Crystal; Symmetry; Case; Functional; Remark; Activation energy for migration in three dimensions [eV]; Transition-state solution energy of Co, highest saddle, vs. elemental bulk Co [eV]
TiSi2 (titanium silicide); Fddd; Co diffusing interstitially, c > b > a; optB86b-vdW on r2SCAN geometries; not checked against measurements; 1.94; 2.53